formula & system & method & remark & segregation energy at the most stable site, relative to a substitutional site in bulk Rh (negative = favorable segregation) [eV] \\
\hline
Zn at the Σ3 symmetric tilt boundary with (111) boundary plane and [1-10] tilt axis in fcc Rh & 1 solute atom per 0.75 nm² & PBEsol & the same calculation in r2SCAN missed its lab check & -0.11 \\